r2SCAN+rVV10 predicts that a polar o-phase (Pca21) HfO2 (001) film with 6 layers of metal ions and vacuum on both sides (polar axis c, 1×2 cell, with 2 × (OH⁻ added on the positive face and H⁺ added on the negative face), doped with 1 Ba for Hf and 1 O vacancy per 52 Å² cell, dopants in the middle layers) (remark: not checked against measurements; the doped film is only metastable; includes a lasting rearrangement of the host) has an effective coordination number averaged over Ba sites of 8.7, a mean distance from Ba to its bonded neighbours of 2.689 Å, an avg. Ba partial charge (Bader) of 1.54 e, a shortest Ba–V_O distance of 1.63 Å and a mean Δ(bond vector) far from dopants of 0.16 Å.